With PBEsol, we obtain for As$_{10}$Os$_2$P$_2$Ru$_2$Th (C2/m) a cell volume per atom of 17.6 A^3/atom.

Calculations on O$_{10}$Po$_2$Ti$_3$ (P1) with r2SCAN yield a cell volume per atom of 12.3 A^3/atom.